DFT results

Task: estimate the HISS result for a (010) slab of RbTlCdSe2 [No. 12] (6.6 Å film).
Answer: E_vac − E_CBM 2.1 eV

Task: estimate the r2SCAN result for a neutral vacant Y site in YSeF [No. 129] (24-atom cell).
Answer: largest displacement magnitude among host-lattice atoms 0.236 Å